According to B2GP-PLYP-D3(BJ)//ωB97X-D3(BJ), gaseous Mo(C2H4)(CO) (name: carbonyl(ethylene)molybdenum) (remark: not checked against measurements; a ground state's spin is unsure) has an ionization energy without geometry relaxation of 6.97 eV, a first adiabatic ionization energy of 6.40 eV, an electron affinity (vertical) of 0.57 eV, an adiabatic electron affinity EA_ad of 1.12 eV and a vertical detachment energy of the anion of 0.95 eV.
According to r²SCAN-D4//ωB97X-D3(BJ), gaseous BF(NH3) (name: amminefluoroboron) (remark: not checked against measurements) has an ionization energy without geometry relaxation of 9.06 eV and a first adiabatic ionization energy of 6.73 eV.
At the ωB97M-V//ωB97X-D3(BJ) level, gaseous CdO (name: cadmium monoxide) (remark: not checked against measurements; spin-contaminated; the neutral has a lower form) shows an ionization energy without geometry relaxation of 8.44 eV, a first adiabatic ionization energy of 8.41 eV and an adiabatic electron affinity EA_ad of 2.05 eV.
According to r²SCAN-D4//ωB97X-D3(BJ), gaseous TiO (name: titanium monoxide) (remark: not checked against measurements) has an ionization energy without geometry relaxation of 7.03 eV, an electron affinity (vertical) of 0.90 eV, an adiabatic electron affinity EA_ad of 0.93 eV and a vertical detachment energy of the anion of 0.94 eV.